First-principles data

Q: What does r2SCAN+rVV10 give for Si2Cl6 adsorbed on hydroxylated rutile SnO2(110), with 4.7 terminal OH and 4.7 bridging OH per nm² (coverage 0.78 per nm², intact) (remark: at best metastable, as a reacted form is lower in r2SCAN+rVV10)?
A: The net charge of the adsorbed species by Bader partitioning is 0.01 e and the shift in the local vacuum level above the surface upon adsorption is 0.11 eV.

Task: estimate the DFT-LDA result for rutile-type TiO2 with 1 Sc on the Ti sublattice and 1 F on the O sublattice per 8-formula-unit cell (most stable configuration found, fully relaxed cell, orthorhombic Imm2, parent rutile axes with a ≤ b, monodomain, constant strain, T = 0 K) (remark: the same calculation in r2SCAN+rVV10 missed its lab check; undoped rutile TiO2 comes out much too soft).
Answer: avg. static dielectric constant κ 92.1, zero-frequency relative permittivity along a 94.2, b-axis static k value 94.2 and static permittivity ε_c 88.0

Q: What does r2SCAN+rVV10 give for Ca and Si co-doped wurtzite GaN (8.33% and 8.33% of cation sites, respectively) ((0001) film, -2% biaxial strain, one Ga40Ca4Si4N48 SQS)?
A: The mean Born effective charge of gallium at right angles to the c axis is 2.62 e, the Z*_33(Ga), mean, with axis 3 along c is 2.78 e, the mean Born effective charge of calcium at right angles to the c axis is 2.20 e, the Z*_33(Ca), mean, with axis 3 along c is 2.26 e, the mean Born effective charge of silicon at right angles to the c axis is 3.18 e and the Z*_33(Si), mean, with axis 3 along c is 3.29 e.

Task: estimate the rev-vdW-DF2 result for Hf_Si in δ-Ni2Si(100) (Ni termination, depth 0.6 Å) (crystal axes b, a, c in order of increasing length) (remark: this method missed its lab check on pure metals; the clean slab may be magnetic).
Answer: energy to replace one silicon atom with hafnium using the elemental solids as reservoirs 0.94 eV

Q: What does LAK on r2SCAN geometries give for an O atom (bonded to 2 In and 1 Ga; 3.34 Å from the defect) at interstitial H (charge +1; as a hydroxyl; nearest metals Ga at 2.4 Å, In at 2.6 Å, Zn at 2.8 Å, Ga at 3.2 Å and Zn at 3.3 Å) in amorphous InGaZnO4 of low density (4.75 g/cm³) (remark: such values missed their lab check; a learned potential made the glass)?
A: The ¹⁷O quadrupolar coupling constant C_Q is 5.47 MHz.

Task: estimate the r2SCAN meta-GGA result for a fluorine dopant on an oxygen site in baddeleyite (ZrO2) (O site (3 × Zr, 2.05–2.16 Å), q = +1).
Answer: Zr Bader charge averaged over 2 atoms located 2.2 Å from the center of the defect 2.67 e, q_Bader(Zr) for one atom 2.3 Å from the defect center 2.67 e, q_Bader(O) for one atom 2.5 Å from the defect center -1.36 e, q_Bader(O) for one atom 2.6 Å from the defect center -1.30 e, q_Bader(O) for one atom 2.7 Å from the defect center -1.30 e and O Bader charge averaged over 3 atoms located 2.8 Å from the center of the defect -1.30 e

Q: What does r2SCAN meta-GGA give for h-BN-like AlN with 33.3% Sc substitution on the cation sublattice, layers constrained to be planar (epitaxially strained to the (0001) plane of the wurtzite phase at -2% biaxial strain, single Al32Sc16N48 SQS) (remark: not checked against measurements)?
A: The unit-cell edge length a is 3.198 Å and the c-axis lattice constant is 4.610 Å.

Task: estimate the B2GP-PLYP-D3(BJ)//ωB97X-D3(BJ) result for the gas-phase dissociative electron attachment e⁻ + ZnEtPh → ZnPh + C2H5⁻ (remark: not checked against measurements).
Answer: thermochemical threshold E_th(0 K) 3.16 eV

Task: estimate the PBE0-D3(BJ) on r2SCAN+rVV10 geometries result for the reaction Si-O + H2O → Si-OH + H-O of one molecule with one Si-O bond in SiO2 glass of ordinary density modelled by the bond-switching method (scission of a representative 1.62 Å bond, with 4 O around the attacked silicon and 2 Si subtending 157° at the leaving oxygen) (remark: not checked against measurements; the glass is a bond-switching model).
Answer: energy of the molecular precursor state relative to the gas-phase molecule plus the empty glass -0.30 eV

Q: What does r2SCAN+rVV10 give for a C atom (in C2H6Al; bonded to 3 H and Al) of reacted AlMe3 (split into C2H6Al (on Al and O) and CH3 (on Al)) on bare amorphous Al2O3 (coverage 0.90 per nm²) (remark: one small patch, and a learned potential made the glass; other products may be lower)?
A: The bonded C–H distance is 1.09 Å, the bonded C–Al distance is 1.93 Å and the height relative to the topmost heavy atom of the surface before adsorption is 2.7 Å.

Q: What does ωB97M-V/SMD//B3LYP-D4 give for the second intermediate in the aqueous cleavage of the Al-O bond of [Al(OH)3-OSi(OH)3]⁻ (a cluster model of a silicate of Al) by H3PO4 (3 further explicit waters, etchant at 1 mol/L, a path on which the metal first binds the new group; at this point: with the bond whole and a new group other than water on the metal)?
A: The Al(central)–O(leaving) Wiberg index is 0.31, the partial charge on the central Al from IAO population analysis is 1.47 e and the IAO charge q(O) of the leaving atom is -0.87 e.

Task: estimate the RPBE result for Mo_2/(2×2)-O/Ru(0001) (θ_O = 0.25 ML, O at hcp sites) (most stable cluster geometry obtained, surface reaction not included) (remark: the same calculation in r2SCAN+rVV10 missed its lab check; rests on an intact structure that is metastable against reacting with the surface).
Answer: energy released per atom when isolated adatoms aggregate into the cluster (positive if exothermic) 0.50 eV, detachment energy of one atom to an isolated adatom 1.00 eV, ΔE per atom relative to bulk metal 1.76 eV and binding energy per atom relative to free atoms (positive = bound) 3.89 eV

Q: What does LAK give for Ca2MgPt2 (#71) (relaxed using the r2SCAN functional, a the shortest axis and c the longest)?
A: The ballistic-limit conductance per cross-sectional area, current crossing the (001) plane is 0.384 ×10¹⁵ S/m², the ballistic-limit conductance per cross-sectional area, current crossing the (100) plane is 0.524 ×10¹⁵ S/m², the ballistic-limit conductance per cross-sectional area, current crossing the (010) plane is 0.554 ×10¹⁵ S/m², the ballistic-limit conductance per cross-sectional area, current crossing the (110) plane is 0.548 ×10¹⁵ S/m², the ballistic-limit conductance per cross-sectional area, current crossing the (101) plane is 0.527 ×10¹⁵ S/m² and the ballistic-limit conductance per cross-sectional area, current crossing the (011) plane is 0.523 ×10¹⁵ S/m².

Q: What does LC-ωPBE-D3(BJ)/SMD//B3LYP-D4 give for the aqueous cleavage of the W-O bond of WO2(OH)-OWO2OH (a cluster model of WO3) by OH⁻ (3 further explicit waters, etchant at 1 mol/L, hydrolysis) (remark: this method missed its lab check; the metal has fewer neighbors than in many solids, so may react far more easily than its film; the metal may hold too few waters; ωB97M-V's barriers on metals are below measured ones; forms with a further bridge, which can be much lower, were left out)?
A: The ΔG‡(25 °C, largest rise from reactants or any earlier minimum) is 47.0 kJ mol⁻¹ and the log10 of the Eyring rate constant per bond (s⁻¹) at 25 °C and 1 M etchant is 4.6.

Task: estimate the HSE06 ΔSCF on r2SCAN+rVV10 geometries result for a surface Hf atom (bonded to 6 O, and to O of the adsorbate; 1.6 Å below the adsorbate-free surface's top heavy atom) beside the adsorbed product of the step O-Hf(MeCp)2(OMe)* + H2O → O-Hf(MeCp)2(OH)* + MeOH (earlier: Hf(MeCp)2Me(OMe) binds at O-H and loses Me as CH4) on hydroxylated monoclinic HfO2(-111) surface (2.3 terminal OH/nm², 2.3 bridging OH/nm²) (surface coverage 0.76 nm⁻²) (remark: its lab check passed, but had no case like this; its calibration, in a metal, may not carry over; the product may have lower forms; less sure for a transition metal in a compound).
Answer: Hf 4f7/2 core-electron binding energy (CEBE) from the adsorbate-free substrate's vacuum level on a scale anchored to one measured line 21.47 eV

Q: What does r2SCAN ΔSCF on r2SCAN+rVV10 geometries give for a C atom (in C6H15O3Si; bonded to 2 H, O and C; one of 3 alike) of reacted Si(OEt)4 (split into C6H15O3Si (on Mo and O) and C2H5O (on Mo)) on p(2×1)-O/Mo(110) (0.5 ML, threefold hollow) (surface coverage 0.89 nm⁻²) (remark: not checked against measurements; other products may be lower; the hole is probably overscreened in this small cell)?
A: The core-level C 1s binding-energy shift (relative to C bonded to 2 H, O and C in gaseous Si(OEt)4, after adding the adsorbate-free surface's work function) is -0.17 eV and the final-state (screening) part of the C 1s shift (relative to C bonded to 2 H, O and C in gaseous Si(OEt)4, after adding the adsorbate-free surface's work function) is -1.57 eV.